crystal	case	functional	remark	thermodynamically stable charge state with E$_F$ at the valence band maximum of amorphous In$_2$O$_3$ [e]	stable charge state at the CBM of amorphous In$_2$O$_3$ [e]
an In vacancy with added H near the interface of amorphous HfO2 on amorphous In2O3	3.0 Å into the amorphous In2O3 from interface 1	HISS	one site in one model; shallow levels aren't counted; includes a wider rearrangement of the stack	4	-2